Task: estimate the GGA-PBEsol result for CsLaS2 (space group R3m).
Answer: atomic volume 31.6 Å³/atom

Q: What does r²SCAN give for YNiAuZn (space group R3m) (under biaxial strain of +2.25% in the (0001) plane)?
A: The calculated VBM–CBM gap is 0.00 eV.

Q: What does r²SCAN give for Sr₆Bi₃IBr₂ (space group C2/m)?
A: The atomic volume is 39.2 Å³/atom.

Task: estimate the r²SCAN result for vanadium diphosphide (space group C2/m) (ε_[001] = -1.6%, uniaxial).
Answer: atomic volume 13.5 Å³/atom